Calculations on a (100)-oriented CuMoTi surface (space group P4/nmm) (7.8 Å slab) with DFT-LDA yield a density of states within about 0.2 eV of the Fermi level of 0.984 states/eV per atom.

Calculations on the (110) surface of ScPdAuZn (space group F-43m) (13.5 Å film) with GGA-PBEsol yield a density of states within about 0.2 eV of the Fermi level of 0.526 states/eV per atom.

With GGA-PBEsol, we obtain for AgTaZr (space group P4/nmm) a density of states within about 0.2 eV of the Fermi level of 0.886 states/eV per atom, a shear modulus (Hill average) of 53.05 GPa, a Young's modulus (Hill average) of 141.7 GPa, an elastic constant C11 of 194.8 GPa, an elastic constant C12 of 116.4 GPa and an elastic constant C13 of 121.4 GPa.

With DFT-LDA, we obtain for a (001)-oriented Pt₄Ru₅ surface (space group I4/mmm) (5.7 Å slab) a density of states within about 0.2 eV of the Fermi level of 1.214 states/eV per atom.

Calculations on a (110)-oriented Au₈Ir surface (space group I4/mmm) (12.2 Å slab) with r²SCAN yield a density of states within about 0.2 eV of the Fermi level of 0.486 states/eV per atom.

With r2SCAN+rVV10, we obtain for a 2D form of Sn₂NbS₆ (space group C2/m) (1L) a density of states within about 0.2 eV of the Fermi level of 0.199 states/eV per atom.

With HSE, we obtain for a (010)-oriented Au₄HfSc surface (space group C2/m) (7.0 Å slab) a density of states within about 0.2 eV of the Fermi level of 0.344 states/eV per atom.

With r²SCAN, we obtain for a (110)-oriented In₂GeSTe₂ surface (space group I4mm) (8.9 Å slab) (remark: doubtful: the cell's symmetry or starting geometry may have kept it from a lower structure) a density of states within about 0.2 eV of the Fermi level of 0.354 states/eV per atom.

With MS-PBEl, we obtain for a (110)-oriented Zn₄NiMg₅ surface (space group P4/mmm) (9.0 Å slab) a density of states within about 0.2 eV of the Fermi level of 0.386 states/eV per atom.

With r2SCAN+SOC, we obtain for the (100) surface of YPd2Si2 (space group I4/mmm) (6.1 Å film) a density of states within about 0.2 eV of the Fermi level of 0.614 states/eV per atom.

Calculations on a (110)-oriented La₂O surface (space group P4/mmm) (10.2 Å slab) with BEEF-vdW yield a density of states within about 0.2 eV of the Fermi level of 1.130 states/eV per atom.

With optB88-vdW, we obtain for a (010)-oriented Al₃TaTi₂ surface (space group Cmmm) (5.9 Å slab) a density of states within about 0.2 eV of the Fermi level of 0.979 states/eV per atom.